ordered Ba0.5Sr0.5CaSn in Pmn21 | LMBJ | effective mass of electrons: 0.25 m₀
ordered Sn0.5Si0.5HfO4 in Cmmm | r2SCAN | effective mass of electrons: 0.42 m₀
K2LaYTe4 in P2/m | LDA (remark: doubtful) | effective mass of electrons: 0.44 m₀
La2HfZrN2O4 in C2 | r²SCAN+D3(BJ) | effective mass of electrons: 0.67 m₀
HfSiGe2O8 in Cmmm | r²SCAN+SOC | effective mass of electrons: 0.36 m₀
Na3LiCl2I2 in C2 | r²SCAN+D3(BJ) | effective mass of electrons: 0.40 m₀
Pb2CdSnS4 in R3m | PBEsol (remark: doubtful: the gap is so narrow that the bands may be inverted) | effective mass of electrons: 0.16 m₀
Rb2MgICl3 in Immm | AK13 | effective mass of electrons: 0.75 m₀
CaLi2SiSTe3 in Cm | HSE06 | effective mass of electrons: 0.38 m₀
ordered BaAs2.25P0.75 in P1 | LDA | effective mass of electrons: 0.63 m₀
Ca2MgBiAs in Cmc21 | PBEsol | effective mass of electrons: 0.31 m₀
Cd3In3P3SeS2 in Cm | LDA | effective mass of electrons: 0.05 m₀
ordered MgSn0.75Ge0.25N2 in P1 | r2SCAN | effective mass of electrons: 0.20 m₀
SrSnHgO2I2 in Cm | mTASK (remark: doubtful) | effective mass of electrons: 0.91 m₀
ordered AlAs0.75Sb0.25 in P-4m2 | r2SCAN (remark: doubtful) | effective mass of electrons: 0.25 m₀
ordered BiSbS0.5Te2.5 in R3m | HSE06 | effective mass of electrons: 0.20 m₀
ordered In0.2Al0.8P in I-4 | r2SCAN (remark: doubtful) | effective mass of electrons: 0.33 m₀
ordered WS0.5Te0.5Se in Cm | r2SCAN | effective mass of electrons: 0.60 m₀
LaGaSe2 in Pmc21 | LDA | effective mass of electrons: 0.47 m₀
KLi2SbS4 in I-42m | AK13 | effective mass of electrons: 1.58 m₀
K2NbBiO6 in Fm-3m | mBJ | effective mass of electrons: 0.25 m₀
Cu2AgC3N3S3 in Cm | r2SCAN | effective mass of electrons: 0.62 m₀
Pb3GeS4 in Amm2 | PBEsol | effective mass of electrons: 0.23 m₀
In6AlP4As3 in R3m | AK13 | effective mass of electrons: 0.12 m₀